Computed values

- Sr2AlNbO6 [Fm-3m], temperature: 300: HSE06 hybrid DFT κ<sub>L</sub> along the highest-κ<sub>L</sub> direction (BTE, HSE06, 300 K) 9.38 W m⁻¹ K⁻¹, HSE06-BTE average κ<sub>lat</sub> at room temperature with no isotope scattering 9.40 W m⁻¹ K⁻¹, relative contribution of four-phonon processes to the scattering of heat-carrying modes at room temperature, from the Boltzmann transport equation with HSE06 15.6 %, MFP below which phonons contribute 50% of κ<sub>lat</sub> at room temperature (HSE06, BTE) 7.4 nm, phonon thermal conductivity along a at room temperature from the BTE with HSE06 force constants 9.38 W m⁻¹ K⁻¹, phononic thermal conductivity κ<sub>ph</sub> parallel to the crystallographic b axis at room temperature from the BTE at the HSE06 level 9.38 W m⁻¹ K⁻¹
- PtSiS [P2<sub>1</sub>3], temperature: 300: HSE06 hybrid DFT κ<sub>L</sub> along the highest-κ<sub>L</sub> direction (BTE, HSE06, 300 K) 47.19 W m⁻¹ K⁻¹, HSE06-BTE average κ<sub>lat</sub> at room temperature with no isotope scattering 48.57 W m⁻¹ K⁻¹, relative contribution of four-phonon processes to the scattering of heat-carrying modes at room temperature, from the Boltzmann transport equation with HSE06 3.5 %, MFP below which phonons contribute 50% of κ<sub>lat</sub> at room temperature (HSE06, BTE) 261.7 nm, phonon thermal conductivity along a at room temperature from the BTE with HSE06 force constants 47.19 W m⁻¹ K⁻¹, phononic thermal conductivity κ<sub>ph</sub> parallel to the crystallographic b axis at room temperature from the BTE at the HSE06 level 47.19 W m⁻¹ K⁻¹
- Na3AlAs2 [Ibam], temperature: 300: HSE06 hybrid DFT κ<sub>L</sub> along the highest-κ<sub>L</sub> direction (BTE, HSE06, 300 K) 1.30 W m⁻¹ K⁻¹, HSE06-BTE average κ<sub>lat</sub> at room temperature with no isotope scattering 1.06 W m⁻¹ K⁻¹, relative contribution of four-phonon processes to the scattering of heat-carrying modes at room temperature, from the Boltzmann transport equation with HSE06 22.6 %, MFP below which phonons contribute 50% of κ<sub>lat</sub> at room temperature (HSE06, BTE) 3.3 nm, phonon thermal conductivity along a at room temperature from the BTE with HSE06 force constants 0.95 W m⁻¹ K⁻¹, phononic thermal conductivity κ<sub>ph</sub> parallel to the crystallographic b axis at room temperature from the BTE at the HSE06 level 0.93 W m⁻¹ K⁻¹
- lithium calcium nitride LiCaN [P2<sub>1</sub>/c], temperature: 300: HSE06 hybrid DFT κ<sub>L</sub> along the highest-κ<sub>L</sub> direction (BTE, HSE06, 300 K) 2.74 W m⁻¹ K⁻¹, HSE06-BTE average κ<sub>lat</sub> at room temperature with no isotope scattering 2.22 W m⁻¹ K⁻¹, relative contribution of four-phonon processes to the scattering of heat-carrying modes at room temperature, from the Boltzmann transport equation with HSE06 13.3 %, MFP below which phonons contribute 50% of κ<sub>lat</sub> at room temperature (HSE06, BTE) 12.7 nm, phonon thermal conductivity along a at room temperature from the BTE with HSE06 force constants 1.80 W m⁻¹ K⁻¹, phononic thermal conductivity κ<sub>ph</sub> parallel to the crystallographic b axis at room temperature from the BTE at the HSE06 level 2.74 W m⁻¹ K⁻¹
- lithium aluminum germanide LiAlGe [F-43m], temperature: 300: HSE06 hybrid DFT κ<sub>L</sub> along the highest-κ<sub>L</sub> direction (BTE, HSE06, 300 K) 17.51 W m⁻¹ K⁻¹, HSE06-BTE average κ<sub>lat</sub> at room temperature with no isotope scattering 18.53 W m⁻¹ K⁻¹, 4-phonon to total scattering rate ratio τ<sub>4ph</sub>⁻¹/τ<sub>tot</sub>⁻¹ for heat-carrying modes at room temperature (HSE06) 5 %, MFP below which phonons contribute 50% of κ<sub>lat</sub> at room temperature (HSE06, BTE) 85.0 nm, phonon thermal conductivity along a at room temperature from the BTE with HSE06 force constants 17.51 W m⁻¹ K⁻¹, phononic thermal conductivity κ<sub>ph</sub> parallel to the crystallographic b axis at room temperature from the BTE at the HSE06 level 17.51 W m⁻¹ K⁻¹
- V2O5 [Pnma], temperature: 300: HSE06+D3 κ<sub>L</sub> along the highest-κ<sub>L</sub> direction (BTE, HSE06, 300 K) 8.39 W m⁻¹ K⁻¹, HSE06-BTE average κ<sub>lat</sub> at room temperature with no isotope scattering 4.38 W m⁻¹ K⁻¹, relative contribution of four-phonon processes to the scattering of heat-carrying modes at room temperature, from the Boltzmann transport equation with HSE06 17.4 %, MFP below which phonons contribute 50% of κ<sub>lat</sub> at room temperature (HSE06, BTE) 10.3 nm, phonon thermal conductivity along a at room temperature from the BTE with HSE06 force constants 3.25 W m⁻¹ K⁻¹, phononic thermal conductivity κ<sub>ph</sub> parallel to the crystallographic b axis at room temperature from the BTE at the HSE06 level 8.39 W m⁻¹ K⁻¹ [experiment: V2O5 (Pmmn): thermal conductivity 4.4 W/(m K) (298 K)]
- LaCu2CmO4 [R-3m], temperature: 300, grain: 50: HSE06 hybrid DFT (remark: without scattering by spins) κ<sub>L</sub> along the highest-κ<sub>L</sub> direction (BTE, HSE06, 300 K) 13.61 W m⁻¹ K⁻¹, HSE06-BTE average κ<sub>lat</sub> at room temperature with no isotope scattering 10.67 W m⁻¹ K⁻¹, phonon thermal conductivity along a at room temperature from the BTE with HSE06 force constants 9.17 W m⁻¹ K⁻¹, phononic thermal conductivity κ<sub>ph</sub> parallel to the crystallographic b axis at room temperature from the BTE at the HSE06 level 9.17 W m⁻¹ K⁻¹, c-axis κ<sub>l</sub> at room temperature obtained by solving the BTE at the HSE06 level 13.61 W m⁻¹ K⁻¹
- magnesium beryllium sulfide MgBeS<sub>2</sub> [Pca2<sub>1</sub>]: HSE06 hybrid DFT κ<sub>L</sub> along the highest-κ<sub>L</sub> direction (BTE, HSE06, 300 K) 18.58 W m⁻¹ K⁻¹
- Tl2La2Ag4ThTe8 [C2/m], temperature: 300: HSE06 hybrid DFT κ<sub>L</sub> along the highest-κ<sub>L</sub> direction (BTE, HSE06, 300 K) 0.45 W m⁻¹ K⁻¹, HSE06-BTE average κ<sub>lat</sub> at room temperature with no isotope scattering 0.31 W m⁻¹ K⁻¹, relative contribution of four-phonon processes to the scattering of heat-carrying modes at room temperature, from the Boltzmann transport equation with HSE06 27.9 %, MFP below which phonons contribute 50% of κ<sub>lat</sub> at room temperature (HSE06, BTE) 2.4 nm, phonon thermal conductivity along a at room temperature from the BTE with HSE06 force constants 0.17 W m⁻¹ K⁻¹, phononic thermal conductivity κ<sub>ph</sub> parallel to the crystallographic b axis at room temperature from the BTE at the HSE06 level 0.45 W m⁻¹ K⁻¹
- Be3SeS2 [Cmc21], temperature: 300: HSE06 hybrid DFT κ<sub>L</sub> along the highest-κ<sub>L</sub> direction (BTE, HSE06, 300 K) 57.71 W m⁻¹ K⁻¹, HSE06-BTE average κ<sub>lat</sub> at room temperature with no isotope scattering 60.94 W m⁻¹ K⁻¹, relative contribution of four-phonon processes to the scattering of heat-carrying modes at room temperature, from the Boltzmann transport equation with HSE06 3.1 %, MFP below which phonons contribute 50% of κ<sub>lat</sub> at room temperature (HSE06, BTE) 279.1 nm, phonon thermal conductivity along a at room temperature from the BTE with HSE06 force constants 48.14 W m⁻¹ K⁻¹, phononic thermal conductivity κ<sub>ph</sub> parallel to the crystallographic b axis at room temperature from the BTE at the HSE06 level 50.37 W m⁻¹ K⁻¹
- LiYF4 [P4/nbm], temperature: 300: HSE06 hybrid DFT κ<sub>L</sub> along the highest-κ<sub>L</sub> direction (BTE, HSE06, 300 K) 8.83 W m⁻¹ K⁻¹, HSE06-BTE average κ<sub>lat</sub> at room temperature with no isotope scattering 7.38 W m⁻¹ K⁻¹, relative contribution of four-phonon processes to the scattering of heat-carrying modes at room temperature, from the Boltzmann transport equation with HSE06 6.0 %, MFP below which phonons contribute 50% of κ<sub>lat</sub> at room temperature (HSE06, BTE) 19.1 nm, phonon thermal conductivity along a at room temperature from the BTE with HSE06 force constants 8.83 W m⁻¹ K⁻¹, phononic thermal conductivity κ<sub>ph</sub> parallel to the crystallographic b axis at room temperature from the BTE at the HSE06 level 8.83 W m⁻¹ K⁻¹ [experiment: LiYF4 (I41/a): thermal conductivity 7.2 W/(m K) (single crystal, in the basal plane)]
- RaNiO3 [P63/mmc], temperature: 300: HSE06 hybrid DFT κ<sub>L</sub> along the highest-κ<sub>L</sub> direction (BTE, HSE06, 300 K) 47.30 W m⁻¹ K⁻¹, HSE06-BTE average κ<sub>lat</sub> at room temperature with no isotope scattering 18.58 W m⁻¹ K⁻¹, relative contribution of four-phonon processes to the scattering of heat-carrying modes at room temperature, from the Boltzmann transport equation with HSE06 15.8 %, MFP below which phonons contribute 50% of κ<sub>lat</sub> at room temperature (HSE06, BTE) 23.4 nm, phonon thermal conductivity along a at room temperature from the BTE with HSE06 force constants 1.83 W m⁻¹ K⁻¹, phononic thermal conductivity κ<sub>ph</sub> parallel to the crystallographic b axis at room temperature from the BTE at the HSE06 level 1.83 W m⁻¹ K⁻¹
- Sc2O2S [P-3m1], temperature: 300, grain: 20: HSE06 hybrid DFT κ<sub>L</sub> along the highest-κ<sub>L</sub> direction (BTE, HSE06, 300 K) 15.97 W m⁻¹ K⁻¹, HSE06-BTE average κ<sub>lat</sub> at room temperature with no isotope scattering 14.40 W m⁻¹ K⁻¹, relative contribution of four-phonon processes to the scattering of heat-carrying modes at room temperature, from the Boltzmann transport equation with HSE06 5.6 %, MFP below which phonons contribute 50% of κ<sub>lat</sub> at room temperature (HSE06, BTE) 22.6 nm, phonon thermal conductivity along a at room temperature from the BTE with HSE06 force constants 15.97 W m⁻¹ K⁻¹, phononic thermal conductivity κ<sub>ph</sub> parallel to the crystallographic b axis at room temperature from the BTE at the HSE06 level 15.97 W m⁻¹ K⁻¹
- MgNi3O7 [R-3], temperature: 300: HSE06 hybrid DFT κ<sub>L</sub> along the highest-κ<sub>L</sub> direction (BTE, HSE06, 300 K) 62.89 W m⁻¹ K⁻¹, HSE06-BTE average κ<sub>lat</sub> at room temperature with no isotope scattering 46.59 W m⁻¹ K⁻¹, relative contribution of four-phonon processes to the scattering of heat-carrying modes at room temperature, from the Boltzmann transport equation with HSE06 2.9 %, MFP below which phonons contribute 50% of κ<sub>lat</sub> at room temperature (HSE06, BTE) 197.9 nm, phonon thermal conductivity along a at room temperature from the BTE with HSE06 force constants 62.89 W m⁻¹ K⁻¹, phononic thermal conductivity κ<sub>ph</sub> parallel to the crystallographic b axis at room temperature from the BTE at the HSE06 level 62.89 W m⁻¹ K⁻¹
- ZnO [F-43m], temperature: 300, grain: 20: HSE06 hybrid DFT κ<sub>L</sub> along the highest-κ<sub>L</sub> direction (BTE, HSE06, 300 K) 59.80 W m⁻¹ K⁻¹, HSE06-BTE average κ<sub>lat</sub> at room temperature with no isotope scattering 67.10 W m⁻¹ K⁻¹, relative contribution of four-phonon processes to the scattering of heat-carrying modes at room temperature, from the Boltzmann transport equation with HSE06 11.3 %, MFP below which phonons contribute 50% of κ<sub>lat</sub> at room temperature (HSE06, BTE) 154.0 nm, phonon thermal conductivity along a at room temperature from the BTE with HSE06 force constants 59.80 W m⁻¹ K⁻¹, phononic thermal conductivity κ<sub>ph</sub> parallel to the crystallographic b axis at room temperature from the BTE at the HSE06 level 59.80 W m⁻¹ K⁻¹ [experiment: ZnO (wurtzite, P63mc): thermal conductivity 60 W/(m K) (in the basal plane)]
- ordered ZnSe<sub>0.5</sub>S<sub>0.5</sub> [P-4m2], temperature: 300: HSE06 hybrid DFT κ<sub>L</sub> along the highest-κ<sub>L</sub> direction (BTE, HSE06, 300 K) 18.60 W m⁻¹ K⁻¹, HSE06-BTE average κ<sub>lat</sub> at room temperature with no isotope scattering 18.81 W m⁻¹ K⁻¹, relative contribution of four-phonon processes to the scattering of heat-carrying modes at room temperature, from the Boltzmann transport equation with HSE06 12.7 %, MFP below which phonons contribute 50% of κ<sub>lat</sub> at room temperature (HSE06, BTE) 221.7 nm, phonon thermal conductivity along a at room temperature from the BTE with HSE06 force constants 18.60 W m⁻¹ K⁻¹, phononic thermal conductivity κ<sub>ph</sub> parallel to the crystallographic b axis at room temperature from the BTE at the HSE06 level 18.60 W m⁻¹ K⁻¹